Calculated properties

r2SCAN meta-GGA run on AlHf4N3 (space group P6_3/mmc, no. 194), dilute Sn impurity finished: solution energy of Sn on the Al site = -0.37 eV, solution energy of Sn on the Al site at saturation = 0.10 eV, Sn_Al defect relaxation volume ΔV_rel = 3.2 Å^3